{"formula": "InGaZnO4 (amorphous)", "case": "O atom (bonded to 3 In and 1 Zn; 3.53 Å from the defect) at interstitial H (charge -1; as H on metal; nearest metals Zn at 1.7 Å, In at 1.9 Å, Zn at 2.7 Å, In at 2.9 Å and Ga at 3.3 Å)", "xc": "LAK on r2SCAN geometries", "remark": "such values missed their lab check; a learned potential made the glass; usually not the lowest form at this charge; includes a lasting rearrangement of the glass", "¹⁷O quadrupole coupling constant (C_Q) [MHz]": -1.71}